First-principles data

Task: estimate the r2SCAN+rVV10 result for Ni_Pt (site 3 of 4) in tetragonal AuPd2Pt9 (P4/mmm) (1 in 36) (remark: doubtful).
Answer: net spin moment of the cell 7.772 μB

Q: What does DFT-r2SCAN give for tetragonal SnLaSe (P4/nmm)?
A: The density of states within about 0.4 eV of the Fermi level is 0.432 states/eV per atom.

Task: estimate the DFT-r2SCAN result for a tetragonal Zn5Ag2Ni(1 0 0) slab (I4/mmm) (10.0 Å film).
Answer: surface energy 1.15 J/m²

Q: What does DFT-HSE06 give for SrInGaS4 (I222)?
A: The calculated band gap is 3.75 eV.

Q: What does DFT-r2SCAN give for a Ni(1 1 1) slab (8.0 Å film)?
A: The work function is 4.91 eV.
In the lab, it shows a work function of 5.22 eV (fcc, single crystal, (111) face, thermionic emission).

Task: estimate the DFT-r2SCAN result for monoclinic CrCoCu2O4 (C2/m).
Answer: largest spin moment on one atom 2.512 μB

Q: What does DFT-r2SCAN give for In_Sr in tetragonal TaCrSr2O6 (I4/m) (1 in 8) (remark: not the ground state)?
A: The lattice constant a is 5.552 Å, the lattice constant c is 7.917 Å, the mean distance from the doped site to its 12 nearest neighbours is 2.796 Å and the change in volume per atom is -0.357 %.

Q: What does DFT-PBEsol give for a tetragonal Cr3V5(1 1 0) slab (P4/mmm) (10.2 Å film)?
A: The density of states within about 0.2 eV of the Fermi level is 1.060 states/eV per atom.

Q: What does N12 give for tetragonal Al2Rh3Fe (P4/mmm)?
A: The density of states within about 0.2 eV of the Fermi level is 0.562 states/eV per atom, the spin polarisation near the Fermi level is -66.31 % and the largest spin moment on one atom is 2.987 μB.

Q: What does DFT-r2SCAN give for H_i× in monoclinic Hf6N5 (C2/m) (33-atom cell, N-rich)?
A: The formation energy is -0.19 eV.

Q: What does DFT-r2SCAN give for In_Si in orthorhombic Cu2MgSiS2Se2 (Fmm2) (1 in 4)?
A: The substitution energy is 0.35 eV.

Task: estimate the HSEsol result for a 2D sheet of VZrHfS6.
Answer: ionization energy 6.56 eV